Calculations on the (112) surface of CuAu-I In0.5Al0.5As with RPBE (remark: on (112), N next to Al, H to As) yield a dissociative adsorption barrier of gas-phase NH3 (RPBE) of 0.06 eV, a dissociation barrier of adsorbed NH3 (RPBE) of 1.10 eV, a NH3 dissociation TS energy (RPBE) of 0.061 eV and a RPBE energy of NH3 fragments coadsorbed on neighboring sites of -0.32 eV.

Calculations on the (20-21) surface of Ba2MgSn6 (space group P-3m1) with RPBE (remark: on (20−21), N next to Ba, H to Ba and Sn) yield a dissociative adsorption barrier of gas-phase NH3 (RPBE) of 1.10 eV, a dissociation barrier of adsorbed NH3 (RPBE) of 1.58 eV, a NH3 dissociation TS energy (RPBE) of 1.095 eV and a RPBE energy of NH3 fragments coadsorbed on neighboring sites of 0.43 eV.

Calculations on the (110) surface of Mn2VGe (space group Fm-3m) with RPBE (remark: on (110), N next to Mn and V, H to Mn) yield a dissociative adsorption barrier of gas-phase NH3 (RPBE) of 0.22 eV, a dissociation barrier of adsorbed NH3 (RPBE) of 0.80 eV and a NH3 dissociation TS energy (RPBE) of 0.22 eV.

Calculations on the (102) surface of MgIn2SnAs4 (space group I-42m) with RPBE (remark: on (102), N next to In, H to As) yield a dissociative adsorption barrier of gas-phase NH3 (RPBE) of 0.59 eV, a dissociation barrier of adsorbed NH3 (RPBE) of 1.44 eV, a NH3 dissociation TS energy (RPBE) of 0.589 eV and a RPBE energy of NH3 fragments coadsorbed on neighboring sites of 0.40 eV.

Calculations on the (010) surface of TiNbB3 (space group Cmcm) with RPBE (remark: on (010), with the saddle 0.24 eV below the gas) yield a dissociative adsorption barrier of gas-phase NH3 (RPBE) of 0.00 eV.

Calculations on the (010) surface of Sr2LaAu3 (space group Cmmm) with RPBE (remark: on (010), N next to Sr, H to Au and Sr) yield a dissociative adsorption barrier of gas-phase NH3 (RPBE) of 0.56 eV, a dissociation barrier of adsorbed NH3 (RPBE) of 1.02 eV, a NH3 dissociation TS energy (RPBE) of 0.557 eV and a RPBE energy of NH3 fragments coadsorbed on neighboring sites of -0.78 eV.

With RPBE, we obtain for the (010) surface of Hf3CN2 (space group Immm) (remark: on (010), N next to Hf, H to C and Hf) a dissociative adsorption barrier of gas-phase NH3 (RPBE) of 0.33 eV, a dissociation barrier of adsorbed NH3 (RPBE) of 0.84 eV and a NH3 dissociation TS energy (RPBE) of 0.331 eV.

With RPBE, we obtain for the (10-10) surface of Y2InSe (space group P63/mmc) (remark: on (10−10), next to Y) a dissociative adsorption barrier of gas-phase NH3 (RPBE) of 0.16 eV, a dissociation barrier of adsorbed NH3 (RPBE) of 0.90 eV and a NH3 dissociation TS energy (RPBE) of 0.165 eV.

Calculations on the (011) surface of Li4Tb3Sn4 (space group Immm) with RPBE (remark: on (011), N next to Tb, H to Sn and Tb) yield a dissociative adsorption barrier of gas-phase NH3 (RPBE) of 0.24 eV, a dissociation barrier of adsorbed NH3 (RPBE) of 1.04 eV and a NH3 dissociation TS energy (RPBE) of 0.244 eV.

Calculations on the (0001) surface of CrNb3S6 (space group P6322) with RPBE (remark: on (0001), N next to Cr, H to S) yield a dissociative adsorption barrier of gas-phase NH3 (RPBE) of 0.24 eV, a dissociation barrier of adsorbed NH3 (RPBE) of 1.33 eV, a NH3 dissociation TS energy (RPBE) of 0.239 eV and a RPBE energy of NH3 fragments coadsorbed on neighboring sites of -0.07 eV.

Calculations on the (10-12) surface of DyCuSi (space group P63/mmc) with RPBE (remark: on (10−12), N next to Dy, H to Dy and Si) yield a dissociative adsorption barrier of gas-phase NH3 (RPBE) of 0.26 eV, a dissociation barrier of adsorbed NH3 (RPBE) of 1.03 eV and a NH3 dissociation TS energy (RPBE) of 0.258 eV.

With RPBE, we obtain for the (010) surface of Dy5SiS5 (space group C2/m) (remark: on (010), N next to Dy, H to Dy and Si) a dissociative adsorption barrier of gas-phase NH3 (RPBE) of 0.33 eV, a dissociation barrier of adsorbed NH3 (RPBE) of 1.06 eV, a NH3 dissociation TS energy (RPBE) of 0.326 eV and a RPBE energy of NH3 fragments coadsorbed on neighboring sites of -0.21 eV.